Computed values

compound; space group; case; theory; result
orthorhombic Hf₄AlC₂; #63; -; phonons alone in r2SCAN, at 300 K; mean free path of conduction electrons at 300 K with the r2SCAN meta-GGA 5.8 nm
monoclinic ZnSiAsP; #9; temperature: 300; Boltzmann equation in r2SCAN; "Tr(κ_L)/3 at 300 K from DFT (r2SCAN) and the Boltzmann transport equation 23.25 W/(m K); lattice thermal conductivity along the least conductive direction at 300 K (r2SCAN) 21.72 W/(m K); ratio of maximum to minimum directional lattice thermal conductivity at 300 K from the Boltzmann transport equation with the r2SCAN functional 1.13; average phonon linewidth-to-frequency ratio at 300 K from the Boltzmann transport equation with r2SCAN 0.71 %; ratio of coherence conductivity κ_c to total lattice thermal conductivity κ_L at 300 K (BTE with the r2SCAN functional) 0.28 %"
rhombohedral tricalcium silicate; #160; -; r2SCAN meta-GGA; computed bandgap 3.82 eV
tetragonal CuAlSnSe₄; #82; -; r2SCAN+rVV10; magnetic moment per atom 0.00 μB per atom